DFT results

r2SCAN+rVV10 run on Fm-3m ZrO2(111) on Fm-3m CoSi2(111) (remark: an idealized interface; this method failed its lab check) finished: inverse interface capacitance with frozen ions = -1.1 m²/F, added equivalent oxide thickness with frozen ions = -0.4 Å
r2SCAN+rVV10 run on I-42m Zr3GeO8(101) on P-6m2 WN(0001) (remark: an idealized interface; this method failed its lab check) finished: inverse interface capacitance with frozen ions = -1.7 m²/F, added equivalent oxide thickness with frozen ions = -0.6 Å
r2SCAN+rVV10 run on tetragonal LaOBr(001) grown on cubic Rh(100) (remark: an idealized interface; this method failed its lab check) finished: inverse interface capacitance with frozen ions = -2.3 m²/F, added equivalent oxide thickness with frozen ions = -0.8 Å
r2SCAN+rVV10 run on monoclinic ScAl3N4(010) grown on hexagonal MoN(11-20) (remark: an idealized interface; this method failed its lab check) finished: inverse interface capacitance with frozen ions = -0.1 m²/F, added equivalent oxide thickness with frozen ions = 0.0 Å